Calculated properties

crystal; system; functional; remark; result
the gas-phase dissociative electron attachment e⁻ + AlH(SiMe3) → Al(SiMe3) + H⁻; -; PBE0-D3(BJ)//ωB97X-D3(BJ); not checked against measurements; thermochemical threshold energy at 0 K 1.78 eV
an O vacancy near the interface of nitrided SiO2 on the polar faces of 4H-SiC; 0.6 Å into the amorphous SiO2 from interface 2, the C face, (000-1), of 4H-SiC against nitrided SiO2, at a site bonded to 1 C + 1 Si; r2SCAN; "one site in one model; the same calculation in HSE06 missed its lab check"; effective correlation energy U (charge -1) 1.44 eV
MoOCl4/Mo(321) adsorption system; -; r2SCAN+rVV10//rev-vdW-DF2; the same calculation in rev-vdW-DF2 missed its lab check on binding energies; "harmonic free energy of adsorption at 10 Pa (200 °C) -6.21 eV; harmonic free energy of adsorption at 10 Pa (300 °C) -5.93 eV; harmonic free energy of adsorption at 10 Pa (400 °C) -5.65 eV"
diamond-cubic Ge; substitutional Ti impurity, neutral charge state; PBEsol (partly with r2SCAN force constants) + T-matrix and Boltzmann transport; "the same calculation in r2SCAN missed its lab check; from a small supercell, whose images affect the defect strongly; the host's gap nearly or wholly closes in this functional"; "lattice thermal conductivity at 300 K (1e17 defects/cm³) 49.8 W/(m K); lattice thermal conductivity at 300 K (1e18 defects/cm³) 48.6 W/(m K); lattice thermal conductivity at 300 K (1e19 defects/cm³) 41.7 W/(m K); lattice thermal conductivity at 300 K (1e20 defects/cm³) 25.4 W/(m K); lattice thermal conductivity at 300 K (1e21 defects/cm³) 10.3 W/(m K)"